Calculated properties

Formula & Case & Functional & Remark & Result \\
\hline
clean Ir(111) & ordered monolayer of the phosphonic acid C6H6F9O3P (R-PO(OH)2 → RPO3H* + ½ H2, R = 1H,1H,2H,2H-perfluorohexyl), 2.62 molecules per nm², 1 per cell & BEEF-vdW on rev-vdW-DF2 geometries & not checked against measurements; a thicker slab probably binds a little more strongly & reaction energy per molecule (from the uncoated surface and the gas, negative if favourable) -1.18 eV \\
unfunctionalized RuAl(110) & ordered monolayer of the carboxylic acid C12H24O3 (R-COOH → RCOO* + ½ H2, R = 11-hydroxyundecyl), 3.99 molecules per nm², 1 per cell & r2SCAN+rVV10 on rev-vdW-DF2 geometries & not checked against measurements; r2SCAN+rVV10's magnetism here may be an artefact & reaction energy per molecule (from the uncoated surface and the gas, negative if favourable) -2.30 eV; work function of the uncoated surface 4.81 eV \\
clean anatase TiO₂(101) surface & ordered monolayer of the sulfonic acid C10H5F17O3S (R-SO3H → RSO3* + H*, R = 1H,1H,2H,2H-perfluorodecyl, H* on a surface anion), 2.58 molecules per nm², 1 per cell & BEEF-vdW on rev-vdW-DF2 geometries & not checked against measurements & reaction energy per molecule (from the uncoated surface and the gas, negative if favourable) -2.28 eV \\
unfunctionalized GaN(10-10) & ordered monolayer of the carboxylic acid C5H10O2 (R-COOH → RCOO* + H*, R = butyl, H* on a surface anion), 3.04 molecules per nm², 1 per cell & BEEF-vdW on rev-vdW-DF2 geometries & not checked against measurements & reaction energy per molecule (from the uncoated surface and the gas, negative if favourable) -3.38 eV \\
clean Pt(111) & ordered monolayer of the carboxylic acid C7H6O2 (R-COOH → RCOO* + ½ H2, R = phenyl), 4.28 molecules per nm², 2 per cell & r2SCAN+rVV10 on rev-vdW-DF2 geometries & not checked against measurements & reaction energy per molecule (from the uncoated surface and the gas, negative if favourable) -0.78 eV; work function of the uncoated surface 5.84 eV \\
clean Ag(111) & ordered monolayer of the carboxylic acid C7HF5O2 (R-COOH → RCOO* + ½ H2, R = pentafluorophenyl), 3.97 molecules per nm², 2 per cell & r2SCAN+rVV10 on rev-vdW-DF2 geometries & not checked against measurements & reaction energy per molecule (from the uncoated surface and the gas, negative if favourable) -1.09 eV; work function of the uncoated surface 4.53 eV \\
clean Rh(111) & ordered monolayer of the alkyne C12H5F17 (R-C≡CH → RCC* + ½ H2, R = 1H,1H,2H,2H-perfluorodecyl), 2.68 molecules per nm², 1 per cell & r2SCAN+rVV10 on rev-vdW-DF2 geometries & not checked against measurements & reaction energy per molecule (from the uncoated surface and the gas, negative if favourable) -3.14 eV; work function of the uncoated surface 5.24 eV \\
clean Re(0001) & ordered monolayer of the carboxylic acid C11H5F17O2 (R-COOH → RCOO* + ½ H2, R = 1H,1H,2H,2H-perfluorodecyl), 3.81 molecules per nm², 1 per cell & rev-vdW-DF2 & not checked against measurements & reaction energy per molecule (from the uncoated surface and the gas, negative if favourable) -1.99 eV; reaction energy per area (from the uncoated surface and the gas, negative if favourable) -7.6 eV/nm²; work function of the uncoated surface 5.28 eV \\